Calculated properties

When 3R-CaGe2 (R-3m) is calculated with r2SCAN, the mean atomic volume is 23.9 Å³ per atom.
We ran r2SCAN on AuNaS₂ (P-42₁m) and found that its mean atomic volume is 22.3 Å³ per atom.
We ran r2SCAN+rVV10 on Mg₂Br₃Cl (R-3m) (no spin) and found that its mean atomic volume is 25.4 Å³ per atom.
When Al₃NiCo₃Fe (R-3m) is calculated with PBE, the mean atomic volume is 11.7 Å³ per atom.